formula	space group	functional	min E(other magnetic orders) − min E(altermagnetic orders) [meV per magnetic atom]
Ti2Co2Ag	P4/mbm	r2SCAN	2.4
Mo2CrSi	Ama2	r2SCAN	14
NbMnP	#62	r2SCAN	27
Nb2Co2Zn	P4/mbm	r2SCAN	5.9
TiCrCo	Imma	r2SCAN	20